First-principles data

crystal; symmetry; theory; result
barium strontium zinc fluoride BaSrZnF6; P-31c, #163; r²SCAN + SOC; "VB spin splitting 0.00 meV; valence-band linear Rashba/Dresselhaus spin-splitting coefficient 0.00 eV Å; spin-orbit-induced spin splitting in the conduction band 0.00 meV; conduction-band spin-splitting coefficient α 0.00 eV Å"
ZnV2Te2O10; P-1, #2; r²SCAN + SOC; "VB spin splitting 0.00 meV; valence-band linear Rashba/Dresselhaus spin-splitting coefficient 0.00 eV Å; spin-orbit-induced spin splitting in the conduction band 0.00 meV; conduction-band spin-splitting coefficient α 0.00 eV Å"
calcium indium phosphide CaIn2P2; R-3m, #166; r²SCAN + SOC; "VB spin splitting 0.00 meV; valence-band linear Rashba/Dresselhaus spin-splitting coefficient 0.00 eV Å; spin-orbit-induced spin splitting in the conduction band 0.00 meV; conduction-band spin-splitting coefficient α 0.00 eV Å"
Ti3GeO7; P21/m, #11; r²SCAN + SOC; "VB spin splitting 0.00 meV; valence-band linear Rashba/Dresselhaus spin-splitting coefficient 0.00 eV Å; spin-orbit-induced spin splitting in the conduction band 0.00 meV; conduction-band spin-splitting coefficient α 0.00 eV Å"
CsBePO4; Pnma, #62; r²SCAN + SOC; "VB spin splitting 0.00 meV; valence-band linear Rashba/Dresselhaus spin-splitting coefficient 0.00 eV Å; spin-orbit-induced spin splitting in the conduction band 0.00 meV; conduction-band spin-splitting coefficient α 0.00 eV Å"
cadmium tin chloride CdSnCl4; P2/m, #10; r²SCAN + SOC; "VB spin splitting 0.00 meV; valence-band linear Rashba/Dresselhaus spin-splitting coefficient 0.00 eV Å; spin-orbit-induced spin splitting in the conduction band 0.00 meV; conduction-band spin-splitting coefficient α 0.00 eV Å"
sodium gallium aluminum sulfide Na2GaAlS4; I-4, #82; r²SCAN + SOC; "VB spin splitting 0.00 meV; spin-orbit-induced spin splitting in the conduction band 0.00 meV"
rubidium silver copper bromide RbAgCu2Br4; I222, #23; r²SCAN + SOC; "VB spin splitting 0.00 meV; valence-band linear Rashba/Dresselhaus spin-splitting coefficient 0.06 eV Å; spin-orbit-induced spin splitting in the conduction band 0.00 meV"
RbTlSiTe2S; C2/m, #12; r²SCAN + SOC; "VB spin splitting 0.00 meV; valence-band linear Rashba/Dresselhaus spin-splitting coefficient 0.00 eV Å; spin-orbit-induced spin splitting in the conduction band 0.00 meV; conduction-band spin-splitting coefficient α 0.00 eV Å"
Cs2TeI2Cl4; I4/mmm, #139; r²SCAN + SOC; "VB spin splitting 0.00 meV; valence-band linear Rashba/Dresselhaus spin-splitting coefficient 0.00 eV Å; spin-orbit-induced spin splitting in the conduction band 0.00 meV; conduction-band spin-splitting coefficient α 0.00 eV Å"
WO2(TeO3); Cc; r²SCAN + SOC; "VB spin splitting 0.00 meV; spin-orbit-induced spin splitting in the conduction band 34 meV; conduction-band spin-splitting coefficient α 0.23 eV Å"
C24H46Cl2P2Pd; P-1; r²SCAN + SOC; "VB spin splitting 0.00 meV; valence-band linear Rashba/Dresselhaus spin-splitting coefficient 0.00 eV Å; spin-orbit-induced spin splitting in the conduction band 0.00 meV; conduction-band spin-splitting coefficient α 0.00 eV Å"